Computed values

vdW-DF2 gives NMe3 adsorbed on bare θ-TaN(0001), ending in Ta (coverage 1.12 per nm², intact) (remark: the surface is metastable, as it has a lower form) a shortest bond from adsorbate N to surface Ta of 2.60 Å. rev-vdW-DF2 gives SiMe2(NMe2)2 adsorbed on bare Ta(110) (coverage 0.81 per nm², intact) (remark: at best metastable, as a reacted form is lower in r2SCAN+rVV10) a shortest bond from adsorbate N to surface Ta of 2.40 Å.